First-principles data

* tetragonal IrNiCu<sub>3</sub>Al<sub>5</sub> (P4mm, #99): DFT-PBEsol compression modulus 159 GPa
* tetragonal Mg<sub>2</sub>Hg<sub>3</sub>Te<sub>5</sub> (I-4m2, #119): PET-OMat-S+D3(BJ) (machine-learned potential) compression modulus 38 GPa
* NbIr2 (C2/m): MACE-MPA-0 (machine-learned potential) compression modulus 284 GPa
* orthorhombic Cr<sub>5</sub>Fe<sub>3</sub> (Cmmm, #65): MACE-MPA-0 (machine-learned potential) compression modulus 173 GPa
* trigonal MgTiCl<sub>6</sub> (P3, #143): PET-OMAD-S (machine-learned potential) compression modulus 13 GPa
* trigonal PdCo<sub>7</sub>Ge<sub>4</sub> (P-3m1, #164): MACE-MPA-0 (machine-learned potential) compression modulus 172 GPa
* orthorhombic TaSi<sub>3</sub>C<sub>4</sub> (Amm2, #38): DFT (r2SCAN) compression modulus 211 GPa
* In4NPAs2 (P3m1): PET-OMAD-S (machine-learned potential) compression modulus 65 GPa